Simulation summary

[SevenNet-l3i5 (machine-learned potential)] SrLa2S2F4 in I4/mmm: Hill-averaged shear modulus GH = 41.88 GPa, Hill-averaged Young's modulus = 108.1 GPa, C11 = 148.5 GPa, C12 = 54.28 GPa, C13 = 59.67 GPa, C33 = 128.3 GPa
[PET-OMat-S (machine-learned potential)] cubic Pd2P in Fm-3m: Hill-averaged shear modulus GH = 23.62 GPa, Hill-averaged Young's modulus = 67.39 GPa, C11 = 167.3 GPa, C12 = 145.4 GPa, C44 = 39.28 GPa, Poisson's ratio (Voigt–Reuss–Hill average) = 0.426